DFT results

Task: estimate the HSE06 on r²SCAN geometries result for a Ga atom (bonded to 4 O; 1.79 Å from the defect) at an O vacancy (charge +2; the missing O was bonded to 3 Ga; nearest metals Ga at 1.8 Å, Ga at 2.3 Å, Ga at 2.4 Å, Ga at 2.5 Å and In at 3.5 Å) in amorphous In-Ga oxide (In:Ga = 1:5) (remark: such values missed their lab check; a learned potential made the glass).
Answer: ⁷¹Ga quadrupole coupling C_Q (eQV_zz/h) 8.4 MHz

Task: estimate the HSE06 on r²SCAN geometries result for a Ga atom (bonded to 5 O; to 4 O without the defect; 3.95 Å from the defect) at an O vacancy (charge +2; the missing O was bonded to 3 Ga; nearest metals Ga at 2.2 Å, Ga at 2.3 Å, Ga at 2.4 Å, Ga at 2.9 Å and Ga at 3.3 Å) in non-crystalline Ga-Zn oxide of metal composition Ga:Zn = 5:1 (remark: such values missed their lab check; a learned potential made the glass).
Answer: ⁷¹Ga quadrupole coupling C_Q (eQV_zz/h) -15.6 MHz

Q: What does LAK on r²SCAN geometries give for a Ga atom (bonded to 5 O; to 4 O without the defect; 2.53 Å from the defect) at interstitial H (charge -1; as a hydroxyl; nearest metals Ga at 2.4 Å, Ga at 2.5 Å, Ga at 2.6 Å, Ga at 2.6 Å and In at 2.8 Å) in non-crystalline In-Ga oxide of metal composition In:Ga = 1:2 (remark: such values missed their lab check; a learned potential made the glass; metals trap two of the electrons, and in HSE06 such forms are almost never as stable as charge +1; includes a lasting rearrangement of the glass)?
A: The ⁷¹Ga quadrupole coupling C_Q (eQV_zz/h) is -17.0 MHz.

Task: estimate the LAK on r²SCAN geometries result for a Ga atom (bonded to 5 O; 2.84 Å from the defect) at interstitial H (charge -1; as a hydroxyl; nearest metals Ga at 2.5 Å, Ga at 2.5 Å, Ga at 2.8 Å, Ga at 2.9 Å and Ga at 3.1 Å) in amorphous Ga₂O₃ (remark: such values missed their lab check; a learned potential made the glass; metals trap two of the electrons).
Answer: ⁷¹Ga quadrupole coupling C_Q (eQV_zz/h) -18.4 MHz

Q: What does HSE06 on r²SCAN geometries give for a Ga atom (bonded to 5 O at 1.84 to 2.29 Å) (the lower in coupling of 2 such) in amorphous indium gallium zinc oxide with an atomic ratio of In:Ga:Zn = 2:3:1 (defect-free, quenched sample 7) (remark: such values missed their lab check; a learned potential made the glass)?
A: The ⁷¹Ga quadrupole coupling C_Q (eQV_zz/h) is -28.2 MHz.

Q: What does DFT-r2SCAN give for a Ga atom (bonded to 5 O; 3.37 Å from the defect) at interstitial H (charge +1; as a hydroxyl; nearest metals Zn at 2.5 Å, Ga at 2.5 Å, Zn at 2.5 Å, Zn at 2.6 Å and Ga at 2.8 Å) in non-crystalline Ga-Zn oxide of metal composition Ga:Zn = 1:1 (remark: such values missed their lab check; a learned potential made the glass; includes a lasting rearrangement of the glass)?
A: The ⁷¹Ga quadrupole coupling C_Q (eQV_zz/h) is 10.8 MHz and the electric field gradient asymmetry parameter is 0.67.

Q: What does DFT-r2SCAN give for a Ga atom (bonded to 4 O; 2.84 Å from the defect) at interstitial H (charge -1; as a hydroxyl; nearest metals Ga at 2.4 Å, Ga at 2.5 Å, Ga at 2.6 Å, Ga at 2.8 Å and Zn at 3.0 Å) in non-crystalline Ga-Zn oxide of metal composition Ga:Zn = 2:1 (remark: such values missed their lab check; a learned potential made the glass; metals trap two of the electrons; includes a lasting rearrangement of the glass)?
A: The ⁷¹Ga quadrupole coupling C_Q (eQV_zz/h) is 17.0 MHz and the electric field gradient asymmetry parameter is 0.53.

Task: estimate the DFT-r2SCAN result for a Ga atom (bonded to 4 O; to 5 O without the defect; 2.39 Å from the defect) at an O vacancy holding one H (charge +1; as H on metal; the missing O was bonded to 3 Ga and 1 Zn; nearest metals Ga at 1.8 Å, Ga at 2.0 Å, Ga at 2.4 Å, Zn at 2.6 Å and Ga at 3.6 Å) in amorphous indium gallium zinc oxide with an atomic ratio of In:Ga:Zn = 1:4:1 (remark: such values missed their lab check; a learned potential made the glass).
Answer: ⁷¹Ga quadrupole coupling C_Q (eQV_zz/h) 12.1 MHz and electric field gradient asymmetry parameter 0.60